Crystal & Space group & System & Theory & Remark & Result \\
\hline
Cd4SeTe3 & P3m1, no. 156 & - & r2SCAN meta-GGA & without LO-TO splitting & highest optical phonon frequency at Γ 183 cm-1 \\
InGa5N4As2 & Cm, no. 8 & ε_[010] = -1.5%, uniaxial & DFT (PBEsol) & - & V/N 15.1 Å³ per atom \\